HSEsol run on monoclinic ordered GeS0.5Se0.5(0 1 0) slab (Cm), d_slab = 5.8 Å finished: EA = 4.09 eV
r²SCAN+rVV10 run on monoclinic W3S4Se2 (Cm), sheet, number of layers: 1 (remark: doubtful) finished: EA = 3.99 eV
HSE06@PBE run on cubic SrF2(1 1 0) slab, d_slab = 8.2 Å finished: EA = 0.83 eV
DFT-PBEsol run on orthorhombic Mg3SSeTe(1 0 0) slab (Imm2), d_slab = 10.7 Å finished: EA = 3.46 eV
DFT-PBE run on Ga6Te3Se2S, sheet (remark: doubtful) finished: EA = 4.07 eV
DFT-PBEsol run on wurtzite GaAs(11-20) slab (P6_3mc), d_slab = 4.0 Å finished: EA = 3.78 eV; vs measured: GaAs (F-43m): electron affinity 4 eV
HSE06@PBE run on monoclinic CdPb3Te4(1 0 0) slab (C2/m), d_slab = 14.6 Å finished: EA = 3.19 eV
DFT (r2SCAN) run on MgO, (001) film, about 8 Å thick finished: EA = 1.20 eV
vdW-DF-C09 run on cuprite Cu2O(1 1 1) slab, d_slab = 7.5 Å finished: EA = 4.37 eV; vs measured: Cu2O (cuprite, Pn-3m): electron affinity 3.3 eV (approximate)
RPBE run on As2Se3, neutral Se_{As} defect in a sheet, 30-atom host supercell (remark: doubtful) finished: EA = 4.07 eV
DFT-PBE run on monoclinic Al4As3F3(0 1 0) slab (Cm), d_slab = 7.9 Å finished: EA = 3.79 eV
HSE06@PBE run on MoTe2, sheet finished: EA = 3.26 eV
r²SCAN+D4 run on BeCl2 (P-3m1), sheet, 1 layer finished: EA = 1.43 eV
DFT-PBE run on rhombohedral ordered GaP0.5As0.25Sb0.25(11-20) slab (R3m), d_slab = 6.1 Å finished: EA = 4.73 eV
DFT-PBE run on tetragonal GaIn2P3(1 0 0) slab (I-4m2), d_slab = 4.0 Å finished: EA = 3.63 eV
HSE06@PBE run on GeSi2 (Imma), (010) surface, 17.5 Å film, hydrogen-capped finished: EA = 3.45 eV
DFT (LDA) run on NaScSi2O6 (C2/c), (001) surface, 5.1 Å film finished: EA = 3.60 eV
DFT-PBE run on rhombohedral ordered YSc0.5Al0.5N2(11-20) slab (R3m), d_slab = 6.6 Å finished: EA = 2.00 eV
optB86b-vdW run on monoclinic MoW2S3Se3 (Cm), sheet, number of layers: 1 (remark: doubtful) finished: EA = 3.75 eV
PBE+D3(BJ) run on alpha-SnO, sheet, 4-layer stack finished: EA = 3.96 eV; vs measured: SnO (P4/nmm): electron affinity 3.8 eV (printed film about 4 nm thick, UPS)
DFT (LDA) run on trigonal ordered HgS0.5Se0.5(11-20) slab (P3m1), d_slab = 6.4 Å finished: EA = 4.71 eV
HSE06@PBE run on orthorhombic MgGeAs2(0 1 0) slab (Pna2_1), d_slab = 4.2 Å finished: EA = 3.85 eV
DFT (LDA) run on HfTiO4 (P-421m), (100) surface, 7.0 Å film finished: EA = 5.22 eV
DFT-PBE run on LaB6 (Pm-3m), (111) surface, 4.8 Å film finished: EA = 3.99 eV
hybrid DFT (HSE06) run on hexagonal ZnPbTe2 (P6_3mc), sheet, 3-layer stack (remark: doubtful) finished: EA = 4.02 eV
DFT-PBE run on BiSb3Se2Te4, sheet finished: EA = 4.52 eV
HSEsol run on lonsdaleite Ge(11-20) slab, slab thickness 8.0 Å, H-passivated finished: EA = 3.06 eV
r²SCAN+rVV10 run on CuPt-ordered GaAlAs2 (R3m), (11-20) surface, 8.0 Å film finished: EA = 4.08 eV
DFT-PBE run on monoclinic SnSi2(1 0 0) slab (C2/m), slab thickness 12.3 Å, H-passivated finished: EA = 3.86 eV
DFT (r2SCAN) run on zinc blende GaP(1 1 0) slab, d_slab = 15.4 Å finished: EA = 4.16 eV; vs measured: electron affinity 3.45 eV (single crystal, (110) face, cleaved surface, approximate preliminary value, photoemission)
rSCAN run on wurtzite AlP (P63mc), (11-20) surface, 11.7 Å film finished: EA = 3.91 eV
DFT-PBEsol run on monoclinic ordered Ge0.75Sn0.25(1 1 0) slab (C2/m), slab thickness 4.0 Å, H-passivated finished: EA = 3.23 eV